La2CoSi in R3m / r2SCAN / formation energy: -0.4 eV/atom
MgCdGe2As4 in I-4 / r2SCAN+rVV10 / formation energy: -0.2 eV/atom
Rb₂SiI₆ in Fm-3m, cubic / r2SCAN+rVV10 / formation energy: -0.9 eV/atom
Co in Im-3m, cubic / r2SCAN / formation energy: 0.0 eV/atom; vs measured: Co (β, fcc, Fm-3m): formation enthalpy = 0.11 kcal/mol (298 K, relative to α hexagonal Co)
LiMn₂P₅O₁₆ in Pc, monoclinic / r2SCAN+U / formation energy: -2.4 eV/atom
Y₁₂Co₆Cu in Im-3, cubic / r2SCAN / formation energy: 0.0 eV/atom
Ge5Te6 in R-3m / r2SCAN+D4 / formation energy: 0.0 eV/atom
maldonite (Au₂Bi) / r2SCAN / formation energy: 0.0 eV/atom
TiCoBi in F-43m / PBEsol / formation energy: -0.4 eV/atom
La₂MoO₆ in I-42m, tetragonal / r2SCAN / formation energy: -3.1 eV/atom
NaMn₁₆O₃₂ in Pm, monoclinic / r2SCAN+U / formation energy: -1.9 eV/atom
InSiS3 in P-31m / r2SCAN / formation energy: -0.7 eV/atom